Computed values

PBEsol+DMFT gives CrSb3Se4S4 (C2/m, #12) a largest lasting magnetic moment of any d shell in the paramagnetic regime of 2.635 μB and a largest unscreened (instantaneous) d-shell local moment of 3.007 μB.
PBEsol+DMFT gives FeCoSi (Pnma, #62) a largest lasting magnetic moment of any d shell in the paramagnetic regime of 0.788 μB, a largest unscreened (instantaneous) d-shell local moment of 1.855 μB and a m*/m_band of 1.808.
PBEsol+DMFT gives Hf2TiVO8 (Pmmm, #47) a largest lasting magnetic moment of any d shell in the paramagnetic regime of 1.001 μB and a largest unscreened (instantaneous) d-shell local moment of 1.526 μB.
PBEsol+DMFT gives Zn substituting for Fe (site 4 of 5) in Fe5Co3B4 (Cm) (1 in 15) a largest lasting magnetic moment of any d shell in the paramagnetic regime of 1.458 μB and a largest unscreened (instantaneous) d-shell local moment of 2.169 μB.
PBEsol+DMFT gives the (11-20) surface plane of TlCoBiCl6 (P312, #149) (d_slab = 10.0 Å) a largest lasting magnetic moment of any d shell in the paramagnetic regime of 2.940 μB and a largest unscreened (instantaneous) d-shell local moment of 2.952 μB.
PBEsol+DMFT predicts that RuWO5 (Amm2, #38) has a largest lasting magnetic moment of any d shell in the paramagnetic regime of 0.215 μB, a largest unscreened (instantaneous) d-shell local moment of 1.542 μB and a m*/m_band of 1.201.
PBEsol+DMFT predicts that Ti2InN (R3m, #160) has a largest lasting magnetic moment of any d shell in the paramagnetic regime of 0.115 μB and a largest unscreened (instantaneous) d-shell local moment of 1.565 μB.
PBEsol+DMFT gives Cu2CdO4 (Fd-3m, #227) (remark: doubtful: the run may have ended in a false, metastable or unconverged electronic or spin state) a largest lasting magnetic moment of any d shell in the paramagnetic regime of 0.685 μB, a largest unscreened (instantaneous) d-shell local moment of 1.088 μB and a m*/m_band of 2.289.
PBEsol+DMFT gives the (110) surface plane of MnAuAg (I4mm, #107) (d_slab = 7.1 Å) a largest lasting magnetic moment of any d shell in the paramagnetic regime of 3.985 μB and a largest unscreened (instantaneous) d-shell local moment of 4.044 μB.
PBEsol+DMFT predicts that a neutral phosphorus monovacancy (9-fold site) in ZrFe6P4 (P-6m2, #187) (33-atom host supercell) has a largest lasting magnetic moment of any d shell in the paramagnetic regime of 1.244 μB and a largest unscreened (instantaneous) d-shell local moment of 2.019 μB.
PBEsol+DMFT predicts that Zr3MnAl3Si2 (P-62m, #189) has a largest lasting magnetic moment of any d shell in the paramagnetic regime of 0.439 μB, a largest unscreened (instantaneous) d-shell local moment of 2.009 μB and a m*/m_band of 1.167.
PBEsol+DMFT gives Ir2RhS8 (P-1, #2) a largest lasting magnetic moment of any d shell in the paramagnetic regime of 0.094 μB, a largest unscreened (instantaneous) d-shell local moment of 1.207 μB and a m*/m_band of 1.032.
PBEsol+DMFT predicts that FePt8 (I4/mmm) has a largest lasting magnetic moment of any d shell in the paramagnetic regime of 2.995 μB and a largest unscreened (instantaneous) d-shell local moment of 3.123 μB.
PBEsol+DMFT predicts that CoPt2Pd (P4/mmm, #123) has a largest lasting magnetic moment of any d shell in the paramagnetic regime of 1.442 μB, a largest unscreened (instantaneous) d-shell local moment of 1.854 μB and a m*/m_band of 2.409.
PBEsol+DMFT predicts that a substitutional gold impurity at the copper site in RuCo5Cu2 (P-6m2, #187) (with 25% gold) has a largest lasting magnetic moment of any d shell in the paramagnetic regime of 1.104 μB and a largest unscreened (instantaneous) d-shell local moment of 1.723 μB.
PBEsol+DMFT gives SrNiSn3 (I4mm, #107) a largest lasting magnetic moment of any d shell in the paramagnetic regime of 0.040 μB, a largest unscreened (instantaneous) d-shell local moment of 0.936 μB and a m*/m_band of 1.075.
PBEsol+DMFT predicts that a neutral niobium monovacancy in NbMoCo4 (P-6m2, #187) (36-atom host supercell) has a largest lasting magnetic moment of any d shell in the paramagnetic regime of 0.453 μB and a largest unscreened (instantaneous) d-shell local moment of 1.812 μB.
PBEsol+DMFT predicts that Ge substituting for Si (next to 6 Fe, 1 Ir and 6 Si) in Fe3IrSi4 (R3) (1 in 16) has a largest lasting magnetic moment of any d shell in the paramagnetic regime of 0.568 μB and a largest unscreened (instantaneous) d-shell local moment of 1.700 μB.
PBEsol+DMFT gives a neutral cobalt antisite on the manganese site in Ti2MnIr2CoAl2 (P-4m2, #115) (32-atom host supercell) a largest lasting magnetic moment of any d shell in the paramagnetic regime of 1.339 μB and a largest unscreened (instantaneous) d-shell local moment of 2.246 μB.
PBEsol+DMFT predicts that CdPtRh2O6 (Cmmm) has a largest lasting magnetic moment of any d shell in the paramagnetic regime of 0.176 μB and a largest unscreened (instantaneous) d-shell local moment of 1.211 μB.
PBEsol+DMFT predicts that the (110) surface plane of Heusler NbCo2Al (Fm-3m, #225) (d_slab = 4.2 Å) has a largest lasting magnetic moment of any d shell in the paramagnetic regime of 0.206 μB, a largest unscreened (instantaneous) d-shell local moment of 1.751 μB and a m*/m_band of 1.284.
PBEsol+DMFT predicts that FePt6Cu (P4/mmm, #123) has a largest lasting magnetic moment of any d shell in the paramagnetic regime of 2.924 μB and a largest unscreened (instantaneous) d-shell local moment of 3.070 μB.
PBEsol+DMFT predicts that rhenium on a lattice site in Pd (palladium) (Fm-3m, #225) (1 out of 27) has a largest lasting magnetic moment of any d shell in the paramagnetic regime of 0.103 μB and a largest unscreened (instantaneous) d-shell local moment of 0.744 μB.
PBEsol+DMFT gives the (100) surface plane of trirutile-type nickel antimonate (d_slab = 9.3 Å) a largest lasting magnetic moment of any d shell in the paramagnetic regime of 1.887 μB and a largest unscreened (instantaneous) d-shell local moment of 1.921 μB.
PBEsol+DMFT predicts that V substituting for Cu (site 1 of 3) in Cu2C3S3 (P-1) (1 in 8) has a largest lasting magnetic moment of any d shell in the paramagnetic regime of 2.690 μB and a largest unscreened (instantaneous) d-shell local moment of 2.921 μB.
PBEsol+DMFT predicts that PdNi2P (Cmcm) has a largest lasting magnetic moment of any d shell in the paramagnetic regime of 0.050 μB, a largest unscreened (instantaneous) d-shell local moment of 0.988 μB and a m*/m_band of 1.271.
PBEsol+DMFT gives D03 trimanganese silicide a largest lasting magnetic moment of any d shell in the paramagnetic regime of 2.215 μB and a largest unscreened (instantaneous) d-shell local moment of 2.693 μB.
PBEsol+DMFT gives Rh4CoAl5 (P4/mmm, #123) a largest lasting magnetic moment of any d shell in the paramagnetic regime of 0.284 μB, a largest unscreened (instantaneous) d-shell local moment of 1.362 μB and a m*/m_band of 1.352.
PBEsol+DMFT gives Co2PtCu2 (Immm, #71) a largest lasting magnetic moment of any d shell in the paramagnetic regime of 1.278 μB, a largest unscreened (instantaneous) d-shell local moment of 1.758 μB and a m*/m_band of 3.656.
PBEsol+DMFT gives Pd substituting for Zr in Zr3O (R-3c) (1 in 24) a largest lasting magnetic moment of any d shell in the paramagnetic regime of 0.031 μB and a largest unscreened (instantaneous) d-shell local moment of 0.805 μB.
PBEsol+DMFT gives Pb substituting for As (site 3 of 3) in Ca2TiNi3As4 (C222) (1 in 12) a largest lasting magnetic moment of any d shell in the paramagnetic regime of 0.187 μB and a largest unscreened (instantaneous) d-shell local moment of 1.654 μB.
PBEsol+DMFT predicts that TiMn2Pt (P4/mmm, #123) has a largest lasting magnetic moment of any d shell in the paramagnetic regime of 3.043 μB and a largest unscreened (instantaneous) d-shell local moment of 3.336 μB.